Simulation summary

compound	space group	case	functional	result
Ba2TiO4	P21/c	-	a learned potential, on slabs that it relaxed and DFT didn't	⟨γ⟩_Wulff (MLIP-relaxed slabs, not DFT-relaxed) 0.82 J m⁻²; area fraction of the dominant facet family in the Wulff shape (MLIP-relaxed slabs, no DFT relaxation) 18 %; Wulff shape flatness (MLIP-relaxed slabs, no DFT relaxation) 1.01; elongation of the equilibrium crystal shape from slabs relaxed with a machine-learned potential rather than DFT 1.04; Wulff particle sphericity Ψ (surface slabs relaxed by a machine-learning force field, not DFT) 0.96
SrZn₄Se₅	No. 198	face: (2 1 1)	a learned potential, on slabs that it relaxed and DFT didn't	⟨γ⟩_Wulff (MLIP-relaxed slabs, not DFT-relaxed) 0.55 J m⁻²; area fraction of the dominant facet family in the Wulff shape (MLIP-relaxed slabs, no DFT relaxation) 70 %; Wulff shape flatness (MLIP-relaxed slabs, no DFT relaxation) 1; elongation of the equilibrium crystal shape from slabs relaxed with a machine-learned potential rather than DFT 1; Wulff particle sphericity Ψ (surface slabs relaxed by a machine-learning force field, not DFT) 0.94; Wulff area fraction of {211} from slabs relaxed with a machine-learned potential and not with DFT 0.00 %
SrYSb	No. 129	-	a learned potential, on slabs that it relaxed and DFT didn't	⟨γ⟩_Wulff (MLIP-relaxed slabs, not DFT-relaxed) 0.68 J m⁻²; area fraction of the dominant facet family in the Wulff shape (MLIP-relaxed slabs, no DFT relaxation) 40 %; Wulff shape flatness (MLIP-relaxed slabs, no DFT relaxation) 1.6; elongation of the equilibrium crystal shape from slabs relaxed with a machine-learned potential rather than DFT 1; Wulff particle sphericity Ψ (surface slabs relaxed by a machine-learning force field, not DFT) 0.88
InV₂Cl₆	No. 10	face: (0 0 1)	a learned potential, on slabs that it relaxed and DFT didn't	⟨γ⟩_Wulff (MLIP-relaxed slabs, not DFT-relaxed) 0.23 J m⁻²; area fraction of the dominant facet family in the Wulff shape (MLIP-relaxed slabs, no DFT relaxation) 42 %; Wulff shape flatness (MLIP-relaxed slabs, no DFT relaxation) 2.84; elongation of the equilibrium crystal shape from slabs relaxed with a machine-learned potential rather than DFT 1.01; Wulff particle sphericity Ψ (surface slabs relaxed by a machine-learning force field, not DFT) 0.78; Wulff area fraction of {001} from slabs relaxed with a machine-learned potential and not with DFT 42 %
VRuSi	No. 62	face: (1 1 2)	a learned potential, on slabs that it relaxed and DFT didn't	⟨γ⟩_Wulff (MLIP-relaxed slabs, not DFT-relaxed) 2.61 J m⁻²; area fraction of the dominant facet family in the Wulff shape (MLIP-relaxed slabs, no DFT relaxation) 25 %; Wulff shape flatness (MLIP-relaxed slabs, no DFT relaxation) 1.07; elongation of the equilibrium crystal shape from slabs relaxed with a machine-learned potential rather than DFT 1.01; Wulff particle sphericity Ψ (surface slabs relaxed by a machine-learning force field, not DFT) 0.97; Wulff area fraction of {112} from slabs relaxed with a machine-learned potential and not with DFT 25 %
Zn2Rh3O8	R-3m	-	a learned potential, on slabs that it relaxed and DFT didn't	⟨γ⟩_Wulff (MLIP-relaxed slabs, not DFT-relaxed) 0.86 J m⁻²; area fraction of the dominant facet family in the Wulff shape (MLIP-relaxed slabs, no DFT relaxation) 59 %; Wulff shape flatness (MLIP-relaxed slabs, no DFT relaxation) 1.59; elongation of the equilibrium crystal shape from slabs relaxed with a machine-learned potential rather than DFT 1; Wulff particle sphericity Ψ (surface slabs relaxed by a machine-learning force field, not DFT) 0.81
Y₆Ti₁₇O₄₃	No. 216	-	a learned potential, on slabs that it relaxed and DFT didn't	⟨γ⟩_Wulff (MLIP-relaxed slabs, not DFT-relaxed) 0.98 J m⁻²; area fraction of the dominant facet family in the Wulff shape (MLIP-relaxed slabs, no DFT relaxation) 91 %; Wulff shape flatness (MLIP-relaxed slabs, no DFT relaxation) 1; elongation of the equilibrium crystal shape from slabs relaxed with a machine-learned potential rather than DFT 1; Wulff particle sphericity Ψ (surface slabs relaxed by a machine-learning force field, not DFT) 0.92
alpha-aluminum sulfide	No. 169	-	a learned potential, on slabs that it relaxed and DFT didn't	⟨γ⟩_Wulff (MLIP-relaxed slabs, not DFT-relaxed) 0.68 J m⁻²; area fraction of the dominant facet family in the Wulff shape (MLIP-relaxed slabs, no DFT relaxation) 66 %; Wulff shape flatness (MLIP-relaxed slabs, no DFT relaxation) 1; elongation of the equilibrium crystal shape from slabs relaxed with a machine-learned potential rather than DFT 1.33; Wulff particle sphericity Ψ (surface slabs relaxed by a machine-learning force field, not DFT) 0.94
lanthanum stannate	No. 227	-	a learned potential, on slabs that it relaxed and DFT didn't	⟨γ⟩_Wulff (MLIP-relaxed slabs, not DFT-relaxed) 1.45 J m⁻²; area fraction of the dominant facet family in the Wulff shape (MLIP-relaxed slabs, no DFT relaxation) 100 %; Wulff shape flatness (MLIP-relaxed slabs, no DFT relaxation) 1; elongation of the equilibrium crystal shape from slabs relaxed with a machine-learned potential rather than DFT 1; Wulff particle sphericity Ψ (surface slabs relaxed by a machine-learning force field, not DFT) 0.90
SrCuN	No. 123	-	a learned potential, on slabs that it relaxed and DFT didn't	⟨γ⟩_Wulff (MLIP-relaxed slabs, not DFT-relaxed) 0.96 J m⁻²; area fraction of the dominant facet family in the Wulff shape (MLIP-relaxed slabs, no DFT relaxation) 31 %; Wulff shape flatness (MLIP-relaxed slabs, no DFT relaxation) 1; elongation of the equilibrium crystal shape from slabs relaxed with a machine-learned potential rather than DFT 1.15; Wulff particle sphericity Ψ (surface slabs relaxed by a machine-learning force field, not DFT) 0.95
Sn5Se9	R-3m	-	a learned potential, on slabs that it relaxed and DFT didn't	⟨γ⟩_Wulff (MLIP-relaxed slabs, not DFT-relaxed) 0.27 J m⁻²; area fraction of the dominant facet family in the Wulff shape (MLIP-relaxed slabs, no DFT relaxation) 44 %; Wulff shape flatness (MLIP-relaxed slabs, no DFT relaxation) 2.02; elongation of the equilibrium crystal shape from slabs relaxed with a machine-learned potential rather than DFT 1; Wulff particle sphericity Ψ (surface slabs relaxed by a machine-learning force field, not DFT) 0.83
CuAlP₄	No. 76	-	a learned potential, on slabs that it relaxed and DFT didn't	⟨γ⟩_Wulff (MLIP-relaxed slabs, not DFT-relaxed) 1.13 J m⁻²; area fraction of the dominant facet family in the Wulff shape (MLIP-relaxed slabs, no DFT relaxation) 23 %; Wulff shape flatness (MLIP-relaxed slabs, no DFT relaxation) 1; elongation of the equilibrium crystal shape from slabs relaxed with a machine-learned potential rather than DFT 1.03; Wulff particle sphericity Ψ (surface slabs relaxed by a machine-learning force field, not DFT) 0.97
BaSr4Zn2HfN6	P4/nmm	-	a learned potential, on slabs that it relaxed and DFT didn't	⟨γ⟩_Wulff (MLIP-relaxed slabs, not DFT-relaxed) 0.77 J m⁻²; area fraction of the dominant facet family in the Wulff shape (MLIP-relaxed slabs, no DFT relaxation) 41 %; Wulff shape flatness (MLIP-relaxed slabs, no DFT relaxation) 1.45; elongation of the equilibrium crystal shape from slabs relaxed with a machine-learned potential rather than DFT 1; Wulff particle sphericity Ψ (surface slabs relaxed by a machine-learning force field, not DFT) 0.85
CdAl	No. 194	face: (0 0 1)	a learned potential, on slabs that it relaxed and DFT didn't	⟨γ⟩_Wulff (MLIP-relaxed slabs, not DFT-relaxed) 0.68 J m⁻²; area fraction of the dominant facet family in the Wulff shape (MLIP-relaxed slabs, no DFT relaxation) 40 %; Wulff shape flatness (MLIP-relaxed slabs, no DFT relaxation) 1.65; elongation of the equilibrium crystal shape from slabs relaxed with a machine-learned potential rather than DFT 1; Wulff particle sphericity Ψ (surface slabs relaxed by a machine-learning force field, not DFT) 0.88; Wulff area fraction of {001} from slabs relaxed with a machine-learned potential and not with DFT 40 %
CsLa5Ni12Ge12	P2/c	-	a learned potential, on slabs that it relaxed and DFT didn't	⟨γ⟩_Wulff (MLIP-relaxed slabs, not DFT-relaxed) 0.81 J m⁻²; area fraction of the dominant facet family in the Wulff shape (MLIP-relaxed slabs, no DFT relaxation) 62 %; Wulff shape flatness (MLIP-relaxed slabs, no DFT relaxation) 3.39; elongation of the equilibrium crystal shape from slabs relaxed with a machine-learned potential rather than DFT 1.02; Wulff particle sphericity Ψ (surface slabs relaxed by a machine-learning force field, not DFT) 0.72
K₂WMo₂O₁₀	No. 19	-	a learned potential, on slabs that it relaxed and DFT didn't	⟨γ⟩_Wulff (MLIP-relaxed slabs, not DFT-relaxed) 0.35 J m⁻²; area fraction of the dominant facet family in the Wulff shape (MLIP-relaxed slabs, no DFT relaxation) 62 %; Wulff shape flatness (MLIP-relaxed slabs, no DFT relaxation) 1.22; elongation of the equilibrium crystal shape from slabs relaxed with a machine-learned potential rather than DFT 1.91; Wulff particle sphericity Ψ (surface slabs relaxed by a machine-learning force field, not DFT) 0.84
HgZnSi₂As₄	No. 121	face: (0 0 1)	a learned potential, on slabs that it relaxed and DFT didn't	⟨γ⟩_Wulff (MLIP-relaxed slabs, not DFT-relaxed) 0.71 J m⁻²; area fraction of the dominant facet family in the Wulff shape (MLIP-relaxed slabs, no DFT relaxation) 42 %; Wulff shape flatness (MLIP-relaxed slabs, no DFT relaxation) 1.07; elongation of the equilibrium crystal shape from slabs relaxed with a machine-learned potential rather than DFT 1; Wulff particle sphericity Ψ (surface slabs relaxed by a machine-learning force field, not DFT) 0.96; Wulff area fraction of {001} from slabs relaxed with a machine-learned potential and not with DFT 10 %
KMg₂RhSb₃O₁₁(OH)	No. 2	-	a learned potential, on slabs that it relaxed and DFT didn't	⟨γ⟩_Wulff (MLIP-relaxed slabs, not DFT-relaxed) 1.12 J m⁻²; area fraction of the dominant facet family in the Wulff shape (MLIP-relaxed slabs, no DFT relaxation) 29 %; Wulff shape flatness (MLIP-relaxed slabs, no DFT relaxation) 1.01; elongation of the equilibrium crystal shape from slabs relaxed with a machine-learned potential rather than DFT 1.74; Wulff particle sphericity Ψ (surface slabs relaxed by a machine-learning force field, not DFT) 0.88
Al2SnS4	Pnna	-	a learned potential, on slabs that it relaxed and DFT didn't	⟨γ⟩_Wulff (MLIP-relaxed slabs, not DFT-relaxed) 0.34 J m⁻²; area fraction of the dominant facet family in the Wulff shape (MLIP-relaxed slabs, no DFT relaxation) 51 %; Wulff shape flatness (MLIP-relaxed slabs, no DFT relaxation) 1.24; elongation of the equilibrium crystal shape from slabs relaxed with a machine-learned potential rather than DFT 1.9; Wulff particle sphericity Ψ (surface slabs relaxed by a machine-learning force field, not DFT) 0.83
CaCu3Ti4O12	Im-3	-	a learned potential, on slabs that it relaxed and DFT didn't	⟨γ⟩_Wulff (MLIP-relaxed slabs, not DFT-relaxed) 1.53 J m⁻²; area fraction of the dominant facet family in the Wulff shape (MLIP-relaxed slabs, no DFT relaxation) 60 %; Wulff shape flatness (MLIP-relaxed slabs, no DFT relaxation) 1; elongation of the equilibrium crystal shape from slabs relaxed with a machine-learned potential rather than DFT 1; Wulff particle sphericity Ψ (surface slabs relaxed by a machine-learning force field, not DFT) 0.96
K3LaIrO6	R-3c	-	a learned potential, on slabs that it relaxed and DFT didn't	⟨γ⟩_Wulff (MLIP-relaxed slabs, not DFT-relaxed) 0.54 J m⁻²; area fraction of the dominant facet family in the Wulff shape (MLIP-relaxed slabs, no DFT relaxation) 70 %; Wulff shape flatness (MLIP-relaxed slabs, no DFT relaxation) 1; elongation of the equilibrium crystal shape from slabs relaxed with a machine-learned potential rather than DFT 2.71; Wulff particle sphericity Ψ (surface slabs relaxed by a machine-learning force field, not DFT) 0.83
HgIn2SnP4	I-42m	-	a learned potential, on slabs that it relaxed and DFT didn't	⟨γ⟩_Wulff (MLIP-relaxed slabs, not DFT-relaxed) 0.85 J m⁻²; area fraction of the dominant facet family in the Wulff shape (MLIP-relaxed slabs, no DFT relaxation) 26 %; Wulff shape flatness (MLIP-relaxed slabs, no DFT relaxation) 1.03; elongation of the equilibrium crystal shape from slabs relaxed with a machine-learned potential rather than DFT 1; Wulff particle sphericity Ψ (surface slabs relaxed by a machine-learning force field, not DFT) 0.96
CsLaO₂	No. 166	-	a learned potential, on slabs that it relaxed and DFT didn't	⟨γ⟩_Wulff (MLIP-relaxed slabs, not DFT-relaxed) 0.53 J m⁻²; area fraction of the dominant facet family in the Wulff shape (MLIP-relaxed slabs, no DFT relaxation) 72 %; Wulff shape flatness (MLIP-relaxed slabs, no DFT relaxation) 1.3; elongation of the equilibrium crystal shape from slabs relaxed with a machine-learned potential rather than DFT 1; Wulff particle sphericity Ψ (surface slabs relaxed by a machine-learning force field, not DFT) 0.85
SrBi₂O₄	No. 11	-	a learned potential, on slabs that it relaxed and DFT didn't	⟨γ⟩_Wulff (MLIP-relaxed slabs, not DFT-relaxed) 0.33 J m⁻²; area fraction of the dominant facet family in the Wulff shape (MLIP-relaxed slabs, no DFT relaxation) 52 %; Wulff shape flatness (MLIP-relaxed slabs, no DFT relaxation) 1.94; elongation of the equilibrium crystal shape from slabs relaxed with a machine-learned potential rather than DFT 1.12; Wulff particle sphericity Ψ (surface slabs relaxed by a machine-learning force field, not DFT) 0.79